monoclinic HfO2 (space group P2_1/c, #14), Ta(Hf)–Al(Hf) center, charge -1, spin 1/2, about C1 symmetry, nucleus: Hf with 7 O at 2.04 to 2.27 Å, 3.45 Å from the atom with the most spin by DD-PBE0 on HSE06 geometries → N↑ − N↓ in the atom's Voronoi cell 0.007 electrons
zinc-blende SiGe (space group F-43m), interstitial F next to interstitial O, an ordered alloy, charge 0, spin 1/2, about Cs symmetry, nucleus: Si with 4 Ge at 2.39 to 2.43 Å and 1 F at 2.70 Å, 6.13 Å from the atom with the most spin, mean of 2 alike by PBEsol on HSE06 geometries (remark: this charge is never the stable one; sensitive to the k-mesh) → N↑ − N↓ in the atom's Voronoi cell 0.020 electrons
4H-SiC (space group P6_3mc, #186), Au(i), 4H polytype, charge 0, spin 1/2, about C1 symmetry, nucleus: Si with 4 C at 1.85 to 1.91 Å and 1 Si at 2.45 Å, 2.45 Å from the atom with the most spin by DD-PBE0 on HSE06 geometries (remark: this charge is never the stable one) → N↑ − N↓ in the atom's Voronoi cell 0.036 electrons
diamond cubic Si (space group Fd-3m), S on Si's site next to Te on Si's site, charge +1, spin 1/2, about Cs symmetry, nucleus: Si with 1 S at 2.31 Å and 3 Si at 2.33 to 2.35 Å, with the most spin, mean of 2 alike by r2SCAN on HSE06 geometries (remark: probably depends on the cell's size; sensitive to the k-mesh) → N↑ − N↓ in the atom's Voronoi cell 0.088 electrons
HfZrO4 (space group Pc), Sc on Hf's site next to Sc on Hf's site, polar orthorhombic phase, Hf and Zr in alternate (001) planes, charge -1, spin 1/2, about C1 symmetry, nucleus: Sc with 7 O at 2.11 to 2.31 Å, part of the defect, 2.15 Å from the atom with the most spin by DD-PBE0 on HSE06 geometries (remark: this charge is never the stable one) → N↑ − N↓ in the atom's Voronoi cell -0.011 electrons
baddeleyite (ZrO2), V(O)–Nb(Zr) center, charge 0, spin 1/2, on the O site with 4 Zr at a mean 2.21 Å, about C1 symmetry, nucleus: Zr with 7 O at 2.05 to 2.27 Å, 3.57 Å from the atom with the most spin by HSE → N↑ − N↓ in the atom's Voronoi cell 0.003 electrons, s contribution to the site's PAW-sphere spin magnetisation 0.001 electrons, integrated d spin density inside the atomic PAW sphere 0.002 electrons
zinc blende InP, V(In)–O(P) center, charge -1, spin 1/2, about Cs symmetry, nucleus: P with 3 In at 2.55 Å, with the most spin by r2SCAN on HSE06 geometries → N↑ − N↓ in the atom's Voronoi cell 0.708 electrons
cubic GaP, P(Ga), charge +1, spin 1/2, about C3v symmetry, nucleus: Ga with 4 P at 2.34 to 2.39 Å, 6.14 Å from the atom with the most spin, mean of 3 alike by PBEsol on HSE06 geometries → N↑ − N↓ in the atom's Voronoi cell 0.015 electrons